We ran r2SCAN+rVV10 on the ligand transfer F* + Al(CH3)3 → CH3* + AlF(CH3)2, which hands CH3 to a top La atom (originally bonded to 9 F) on (0001) LaF3 (1.33 nm² cell) (remark: the ligand ends on another atom) and found that its C-La distance in the product between the atoms that were meant to bond is 3.64 Å.